We ran r2SCAN on cubic silver (Ag) (Fm-3m) (pure shear stress on the (111) plane in the [11-2] direction) and found that its elastic strain energy per atom at a shear strain of 17.5% is 17.8 meV atom⁻¹ and its elastic strain energy per atom at a shear strain of 21% is 22.2 meV atom⁻¹.

When N2* decomposition into 2 N* over N-covered, Si-terminated tetragonal MoSi2(112) (9.7 N/nm² before reaction) (slab area 1.24 × 10⁻¹⁴ cm² per cell) is calculated with rev-vdW-DF2 (remark: this method missed its lab check on clean surfaces' barriers; the surface itself rearranges; the layer rearranges into a lower form than its reference; the layer has a lower arrangement that the search missed; may include a further rebuilding of the surface), the reverse barrier height, E_b,rev, from products at infinite separation on the surface is 1.82 eV.

When wurtzite AlN with Sc on 8.33% of the cation sites ((0001) film at -3% biaxial strain, one quasi-random Al44Sc4N48 cell) is calculated with PBEsol (remark: not checked against measurements), the unit-cell parameter a is 3.056 Å and the lattice constant c is 5.099 Å.

When the reaction AlH3Cl* → AlH3* + Cl* on Mo(110) is calculated with harmonic transition-state theory on optB88-vdW//rev-vdW-DF2 (remark: the same calculation in rev-vdW-DF2 missed its lab check on barriers; a bond is so stretched that an adsorbate may be little more than its pieces), the log10 k_f(200 °C) in s⁻¹ is 9.3, the log10 k_f(300 °C) in s⁻¹ is 9.8 and the log10 k_f(400 °C) in s⁻¹ is 10.1.